With GW (G0W0@HSE06), we obtain for Cd2YPO6 [R-3, no. 148] a calculated smallest direct gap of 4.200 eV.

With DFT (PBEsol), we obtain for Cu3Ca2 [Immm, no. 71] a formation energy of -0.10 eV/atom.

Calculations on Ca2ZnO3 [P21/m] with optB86b-vdW (remark: doubtful: it includes the strain energy of another functional's geometry) yield a formation energy of -2.61 eV/atom.

Calculations on In2GaAlP4 [Pm] with GFN1-xTB (tight binding) yield a volume of 23.9 Å³/atom.

With DFT (PBEsol), we obtain for GaNiPd2 [P4/mmm, no. 123] a density of states within about 0.2 eV of the Fermi level of 0.894 states/eV per atom, a mean Fermi velocity of 2.739 10⁵ m/s, a spin polarisation near the Fermi level of -31.49 %, a shear modulus (Hill average) of 60.70 GPa, a Young's modulus (Hill average) of 164.5 GPa and an elastic constant C11 of 252.2 GPa.

Calculations on PtPdEu2Ge6 [Amm2, no. 38] with HSEsol yield a net magnetic moment of 1.39 μB/atom.

With DFT (PBEsol), we obtain for V2AlGa3Fe6 [Immm, no. 71] a net magnetic moment of 0.10 μB/atom.

Calculations on PbGaIO6 [P312, no. 149] with r2SCAN+rVV10 yield a formation energy of -1.18 eV/atom.

With vdW-DF-cx, we obtain for ReBa2AgO6 [Fm-3m, no. 225] a lowest optical phonon at the zone centre (negative if imaginary) of -145.3 cm⁻¹.

With TM, we obtain for Pd4NbTi [Pmmm, no. 47] a calculated band gap of 0.00 eV.

With hybrid DFT (HSE06), we obtain for Y2PtCuAl4 [Amm2] (on the lattice of Sc2PtCuAl4) a density of states within about 0.2 eV of the Fermi level of 0.201 states/eV per atom.

With PET-MAD-S 1.6 (machine-learned potential), we obtain for B4P2AsSb [R3m, no. 160] an elastic constant C44 of 108.7 GPa, a Poisson's ratio (Hill average) of 0.167, a Vickers hardness (empirical estimate) of 18.37 GPa, a longitudinal speed of sound in a polycrystal of 8.167 km/s, a transverse speed of sound in a polycrystal of 5.162 km/s and an elastic Debye temperature of 706.2 K.